DFT results

According to r2SCAN, Ir3 Lu5 (P63/mcm) has a number of 5d electrons per lutetium atom in filled states of 2.1, a barycentre of the filled part of the Lu 5d band referenced to the Fermi energy of -2.76 eV, a number of 4f electrons per lutetium atom in filled states of 14, a barycentre of the filled part of the Lu 4f band referenced to the Fermi energy of -4.84 eV, a number of 5d electrons per iridium atom in filled states of 8.1 and a barycentre of the filled part of the Ir 5d band referenced to the Fermi energy of -2.76 eV.
According to r2SCAN, Al1 Gd3 S7 V1 (P63) has a number of 5d electrons per gadolinium atom in filled states of 1.8, a number of 4f electrons per gadolinium atom in filled states of 7.1, a Gd 4f-band center vs. VBM (occupied states) of -5.56 eV, a number of 3p electrons per aluminum atom in filled states of 1.6, a number of 3d electrons per vanadium atom in filled states of 3.8 and a V 3d-band center vs. VBM (occupied states) of -1.43 eV.
At the r2SCAN level, Pd9Au2Bi4 (P-3m1) shows a number of 6p electrons per bismuth atom in filled states of 3.1 and a barycentre of the filled part of the Bi 6p band referenced to the Fermi energy of -4.01 eV.
According to r2SCAN, Sr2GdSbO6 (P21/c) has a number of 5p electrons per antimony atom in filled states of 1.1, a Sb 5p-band center vs. VBM (occupied states) of -3.95 eV, a number of 2p electrons per oxygen atom in filled states of 5.1 and an O 2p-band center vs. VBM (occupied states) of -1.61 eV.
At the r2SCAN+rVV10 level, Fr2IF (P4/nmm) shows a number of 5p electrons per iodine atom in filled states of 5.7, an I 5p-band center vs. VBM (occupied states) of -0.21 eV, a number of 2p electrons per fluorine atom in filled states of 5.8 and a F 2p-band center vs. VBM (occupied states) of -1.13 eV.
According to r2SCAN, B1 Mg1 Pt3 (R-3m) has a number of 5d electrons per platinum atom in filled states of 9.0, a barycentre of the filled part of the Pt 5d band referenced to the Fermi energy of -3.97 eV, a number of 2p electrons per boron atom in filled states of 2.5 and a barycentre of the filled part of the B 2p band referenced to the Fermi energy of -5.72 eV.
At the r2SCAN+U+rVV10 level, KCrVCl6 (P-31c) shows a number of 3p electrons per chlorine atom in filled states of 5.5 and a Cl 3p-band center vs. VBM (occupied states) of -3.68 eV.
At the r2SCAN level, Ga4 Ir1 Rh1 Sr2 (Amm2) shows a number of 4d electrons per rhodium atom in filled states of 8.5, a barycentre of the filled part of the Rh 4d band referenced to the Fermi energy of -2.43 eV, a number of 5d electrons per iridium atom in filled states of 8.2, a barycentre of the filled part of the Ir 5d band referenced to the Fermi energy of -2.61 eV, a number of 4s electrons per gallium atom in filled states of 1.2 and a barycentre of the filled part of the Ga 4s band referenced to the Fermi energy of -6.49 eV.